First-principles data

Within PBEsol, a (10-10) film of LaScPd2Ga2 (about 12 Å thick, with Al for the outermost Ga) is found to have an electronic density of states near the Fermi level (within about 0.2 eV) of 0.773 states/eV per atom.
Within LDA, the (001) facet of Ni2Fe3 (#53) (11.3 Å thick layer) is found to have an electronic density of states near the Fermi level (within about 0.2 eV) of 1.030 states/eV per atom, a spin polarisation of the electronic states near the Fermi level of -60.71 % and a maximum atom-resolved spin moment of 2.701 Bohr magnetons.
A (110) film of YScIrZn (about 10 Å thick, with Zr for the outermost Sc) was studied in BEEF-vdW, where its electronic density of states near the Fermi level (within about 0.2 eV) equals 0.738 states/eV per atom.
Within HISS, the (11-20) facet of Ni2ScLaSi2 (#164) (4.1 Å thick layer) is found to have an electronic density of states near the Fermi level (within about 0.2 eV) of 0.482 states/eV per atom.
Within PBEsol, CoTi3S6 (#148) is found to have an electronic density of states near the Fermi level (within about 0.2 eV) of 0.486 states/eV per atom.
The (001) facet of Ni5Pt6Mo (#71) (11.4 Å thick layer) was studied in r²SCAN, where its electronic density of states near the Fermi level (within about 0.2 eV) equals 0.845 states/eV per atom, its spin polarisation of the electronic states near the Fermi level equals -44.42 % and its maximum atom-resolved spin moment equals 0.863 Bohr magnetons.
Within HSEsol+SOC, a (001)-oriented slab of LaCa4Se5 (~15 Å slab cut parallel to {100} of the cubic parent structure, with Mg occupying the outermost Ca sites) is found to have an electronic density of states near the Fermi level (within about 0.2 eV) of 0.156 states/eV per atom.
The (001) facet of Ni2Ir5Fe2 (#12) (11.1 Å thick layer) was studied in r²SCAN (remark: not the ground state), where its electronic density of states near the Fermi level (within about 0.2 eV) equals 1.026 states/eV per atom, its spin polarisation of the electronic states near the Fermi level equals -9.02 % and its maximum atom-resolved spin moment equals 3.364 Bohr magnetons.
The (311) facet of W (#223) (5.1 Å thick layer) was studied in r2SCAN+SOC, where its electronic density of states near the Fermi level (within about 0.2 eV) equals 0.923 states/eV per atom.
Within HSE12s, an ultrathin sheet of MoTaSe4 (#6) (layer count 2) is found to have an electronic density of states near the Fermi level (within about 0.2 eV) of 0.382 states/eV per atom.
A (101)-oriented slab of GaNi2Hf2 (roughly 12 angstroms thick, using the ordered phase's crystallographic axes, outermost nickel atoms replaced by platinum) was studied in HSEsol, where its electronic density of states near the Fermi level (within about 0.2 eV) equals 0.476 states/eV per atom.
Within PBEsol, the (001) facet of CuAg3 (#129) (15.3 Å thick layer) is found to have an electronic density of states near the Fermi level (within about 0.2 eV) of 0.286 states/eV per atom.
Ag2Au7 (#162) was studied in OFR2, where its electronic density of states near the Fermi level (within about 0.2 eV) equals 0.263 states/eV per atom.
Within r²SCAN, CuAuRh2Sc4 (#166) is found to have an electronic density of states near the Fermi level (within about 0.2 eV) of 0.555 states/eV per atom.
A (010)-oriented slab of Sn4Au (t ≈ 12 Å, outermost Sn atoms replaced with Ge) was studied in r²SCAN (remark: doubtful), where its electronic density of states near the Fermi level (within about 0.2 eV) equals 0.449 states/eV per atom.
Within MS0, the (10-10) facet of Al3MnY3Ge2 (#189) (17.9 Å thick layer) (remark: not the ground state) is found to have an electronic density of states near the Fermi level (within about 0.2 eV) of 0.396 states/eV per atom, a spin polarisation of the electronic states near the Fermi level of -36.96 % and a maximum atom-resolved spin moment of 3.042 Bohr magnetons.
Within PBEsol, FeAgO2 (#15) is found to have an electronic density of states near the Fermi level (within about 0.2 eV) of 0.745 states/eV per atom, a spin polarisation of the electronic states near the Fermi level of -87.61 % and a maximum atom-resolved spin moment of 0.977 Bohr magnetons.
The (10-10) facet of Al3Co2RhHf3 (#189) (11.9 Å thick layer) was studied in LDA, where its electronic density of states near the Fermi level (within about 0.2 eV) equals 0.750 states/eV per atom.
UPb2 (Cmmm) was studied in PBEsol, where its electronic density of states near the Fermi level (within about 0.2 eV) equals 2.192 states/eV per atom, its spin polarisation of the electronic states near the Fermi level equals 69.44 % and its maximum atom-resolved spin moment equals 2.393 Bohr magnetons.
Within vdW-DF2, the (100) facet of GaCuPt4 (#12) (5.5 Å thick layer) is found to have an electronic density of states near the Fermi level (within about 0.2 eV) of 0.843 states/eV per atom.
Within r²SCAN, the (0001) surface of C40 NbSi2 (P6222) (6.6 Å film) is found to have an electronic density of states near the Fermi level (within about 0.2 eV) of 0.821 states/eV per atom.
Within vdW-DF-cx, the (110) facet of PtRu (#123) (9.5 Å thick layer) is found to have an electronic density of states near the Fermi level (within about 0.2 eV) of 1.439 states/eV per atom.
Within PBEsol, the (10-10) facet of In2Mg3Ca3 (#189) (20.8 Å thick layer) is found to have an electronic density of states near the Fermi level (within about 0.2 eV) of 0.728 states/eV per atom.
The (110) facet of Ga2ZnBa8 (#12) (11.0 Å thick layer) was studied in PBEsol, where its electronic density of states near the Fermi level (within about 0.2 eV) equals 1.196 states/eV per atom.